{"formula": "Cl-covered α-cristobalite SiO₂(101) (Cl coverage 4.9 nm⁻²)", "case": "reaction MoOCl4 → MoOCl3* + Cl* (opening one of the surface's Si-O bonds), 1.63 nm² surface unit cell, gas-phase pressure of 10 Pa", "xc": "transition-state theory on r²SCAN+rVV10", "remark": "this method missed its lab check on sticking probabilities; a lower path may exist; the product can fall back, so it assumes a further step that takes 1 s; with estimated vibrations", "log10 of the net rate per site in s⁻¹ at 150 °C, ignoring competing reactions": -37.8, "log10 of the net rate per site in s⁻¹ at 250 °C, ignoring competing reactions": -30.8, "log10 of the net rate per site in s⁻¹ at 350 °C, ignoring competing reactions": -26.4, "log10 of the net rate per site in s⁻¹ at 450 °C, ignoring competing reactions": -24.4}
{"formula": "bare TiN(100)", "case": "reaction CCTBA → Co2(CO)5(C6H10)* + CO* (CCTBA = dicobalt hexacarbonyl tert-butylacetylene) at a full inhibitor layer of aniline (bound by aniline → C6H6N* + ½ H2; 4.5 per nm²), 1.78 nm² cell, gas at 10 Pa", "xc": "transition-state theory on r²SCAN+rVV10", "remark": "not checked against measurements; from a constrained structure, not a true saddle; the final products' energy is unknown; with estimated vibrations", "log10 of the net rate per site in s⁻¹ at 150 °C, ignoring competing reactions": -56.0, "log10 of the net rate per site in s⁻¹ at 250 °C, ignoring competing reactions": -45.7, "log10 of the net rate per site in s⁻¹ at 350 °C, ignoring competing reactions": -38.7}